crystal, system, theory, result
"transition state 3 of the Si(CH3)2(NH2)-NHSiH3 + H2F3⁻ reaction in water (Si–N scission pathway, cluster model of SiCN)", "3 further explicit waters, etchant at 1 mol/L, associative path; at this point: Si-F forms", ωB97M-V/SMD//B3LYP-D4, Si-N Wiberg bond order (bond to the leaving group) 0.50; intrinsic atomic orbital charge on the central Si 1.62 e; intrinsic atomic orbital charge on the leaving N -0.93 e; Si-F Wiberg bond order (forming bond) 0.15
transition state of the first step of aqueous silicon–nitrogen bond cleavage by H3PO4 in the silicon nitride model compound Si(NH2)3–NH2, "2 further explicit waters, etchant at 1 mol/L, associative path; at this point: Si-O forms and H transfer", ωB97M-V/SMD//B3LYP-D4, Si-N Wiberg bond order (bond to the leaving group) 0.53; intrinsic atomic orbital charge on the central Si 1.77 e; intrinsic atomic orbital charge on the leaving N -0.78 e; Si-O Wiberg bond order (forming bond) 0.07
the second transition state in the aqueous cleavage of the Si-N bond of Si(CH2SiH3)(OH)2-NHSiH3 (a cluster model of SiCN) by H2PO4⁻, "3 further explicit waters, etchant at 1 mol/L, associative path; at this point: Si-N breaks", ωB97M-V/SMD//B3LYP-D4, Si-N Wiberg bond order (bond to the leaving group) 0.16; intrinsic atomic orbital charge on the central Si 1.78 e; intrinsic atomic orbital charge on the leaving N -0.98 e
second transition state in the aqueous cleavage of the Si-N bond of Si(NHSiH3)(NH2)2-NHSiH3 (a silicon nitride cluster model) by HF with HCl, "3 further explicit waters, etchant at 1 mol/L, its parts already together, associative path; at this point: Si-O forms", ωB97M-V/SMD//B3LYP-D4, Si-N Wiberg bond order (bond to the leaving group) 0.73; intrinsic atomic orbital charge on the central Si 1.76 e; intrinsic atomic orbital charge on the leaving N -1.17 e; Si-O Wiberg bond order (forming bond) 0.15
the third transition state in the aqueous cleavage of the Si-N bond of Si(NH2)F2-NHSiH3 (a cluster model of silicon nitride) by HF with H3PO4, "3 further explicit waters, etchant at 1 mol/L, its parts already together, associative path; at this point: 2 H transfers", ωB97M-V/SMD//B3LYP-D4, Si-N Wiberg bond order (bond to the leaving group) 0.58; intrinsic atomic orbital charge on the central Si 1.89 e; intrinsic atomic orbital charge on the leaving N -1.12 e
second transition-state structure of Si-N bond rupture in aqueous Si(NHSiH3)F2-NHSiH3 (Si₃N₄ cluster) by HF2⁻ plus NH4⁺, "3 further explicit waters, etchant at 1 mol/L, its parts already together, associative path; at this point: 2 H transfers", ωB97M-V/SMD//B3LYP-D4, Si-N Wiberg bond order (bond to the leaving group) 0.79; intrinsic atomic orbital charge on the central Si 1.92 e; intrinsic atomic orbital charge on the leaving N -1.19 e
"first intermediate of hydrolytic Si-N bond scission in SiF3-NHSi(NH2)3, a cluster representing silicon nitride, in water", "3 further explicit waters, in pure water, associative path; at this point: adduct", ωB97M-V/SMD//B3LYP-D4, Si-N Wiberg bond order (bond to the leaving group) 0.79; intrinsic atomic orbital charge on the central Si 1.97 e; intrinsic atomic orbital charge on the leaving N -1.20 e; Si-O Wiberg bond order (new bond) 0.46